First-principles data

With MACE-MPA-0 (machine-learned potential), we obtain for Rb2Ca2AsSb (P4mm) (+1.5% biaxial strain in the (001) plane) (remark: without LO-TO splitting) a highest Γ-point phonon frequency of 184 cm-1.
Calculations on NbAl5 (R-3c, No. 167) with PET-OMat-S (machine-learned potential) yield an atomic volume of 16.4 Å³ per atom.